First-principles data

Task: estimate the r²SCAN result for antipolar o-HfO₂ (Pbca) with 6.25% Y cation substitution compensated by 1.56% vacancies on the O sublattice (epitaxial constraint: polar phase (111), biaxial strain +2%, orientation of lowest energy for this phase, 1 SQS, Hf₃₀Y₂O₆₃) (remark: not checked against measurements).
Answer: energy above the polar Pca2_1 film -7.2 meV per formula unit

Task: estimate the HSE06 on r2SCAN+rVV10 geometries result for antipolar o-HfO₂ (Pbca) with 6.25% Ca cation substitution compensated by 3.12% vacancies on the O sublattice (epitaxial constraint: polar phase (001), biaxial strain 0%, orientation of lowest energy for this phase, 1 SQS, Hf₃₀Ca₂O₆₂) (remark: not checked against measurements).
Answer: energy above the polar Pca2_1 film -15.3 meV per formula unit

Q: What does HSE06 on r2SCAN+rVV10 geometries give for HfO₂ with the monoclinic P21/c structure, Y acceptors on 12.5% of the cation sublattice, O-site vacancies (3.12%) providing charge compensation (epitaxial constraint: polar phase (001), biaxial strain 0%, orientation of lowest energy for this phase, 1 SQS, Hf₂₈Y₄O₆₂) (remark: not checked against measurements)?
A: The energy above the polar Pca2_1 film is -30.6 meV per formula unit.

Task: estimate the HSE06 on r2SCAN+rVV10 geometries result for t-Hf₀.₅Zr₀.₅O₂:Ba (P42/nmc) with 3.12% Ba on the cation sublattice and 1.56% charge-compensating V_O on the O sublattice (epitaxial constraint: polar phase (111), biaxial strain +2%, orientation of lowest energy for this phase, 1 SQS, Zr₁₆Hf₁₅BaO₆₃) (remark: the same calculation in r2SCAN+rVV10 missed its lab check; the tetragonal cell is distorted, and is tetragonal only on average).
Answer: energy above the polar Pca2_1 film 35.2 meV per formula unit

Task: estimate the r2SCAN+rVV10 result for monoclinic (P21/c) ZrO2 with Y on 12.5% of the cation sites and compensating vacancies on 3.12% of the O sites (clamped to the polar phase's (111) plane at +2% biaxial strain, in its own lowest orientation, one quasi-random Zr28Y4O62 cell) (remark: not checked against measurements; the polar phase is strongly distorted; a more distorted form of the stress-free polar phase is lower).
Answer: energy above the polar Pca2_1 film -8.3 meV per formula unit

Q: What does r2SCAN+rVV10 give for tetragonal (P42/nmc) ZrO2 with Ga on 6.25% of the cation sites and compensating vacancies on 1.56% of the O sites (clamped to the polar phase's (111) plane at 0% biaxial strain, in its own lowest orientation, one quasi-random Zr30Ga2O63 cell) (remark: this method missed its lab check)?
A: The energy above the polar Pca2_1 film is -3.1 meV per formula unit.

Q: What does LDA give for Pca2₁ ZrO₂ with 12.5% Ti on the cation sites (epitaxial constraint: polar phase (111), biaxial strain -2%, orientation of lowest energy for this phase, 1 SQS, Zr₂₈Ti₄O₆₄) (remark: not checked against measurements)?
A: The energy above the polar Pca2_1 film is -0.5 meV per formula unit.

Q: What does GGA-PBEsol give for polar orthorhombic (Pca21) HfO2 with Gd on 12.5% of the cation sites and compensating vacancies on 3.12% of the O sites (clamped to the polar phase's (111) plane at 0% biaxial strain, in its own lowest orientation, one quasi-random Hf28Gd4O62 cell) (remark: not checked against measurements)?
A: The energy above the polar Pca2_1 film is 0.0 meV per formula unit.